compound & symmetry & system & functional & remark & effective mass of electrons [m₀] \\
\hline
Ga$_{3}$NP$_{2}$ & Cmc2$_{1}$, #36 & uniaxial strain ε = +0.8% along [001] & PBEsol & - & 0.35 \\
LaNb$_{2}$O$_{8}$Sc & I-4, #82 & - & AM05 & doubtful & 5.09 \\